[B3LYP] Zr5Ge3 [No. 193]: net moment = 0.00 μB/atom
[PBE+D3] GdB6 [No. 221] (remark: in its own antiferromagnetic order): net moment = 0.00 μB/atom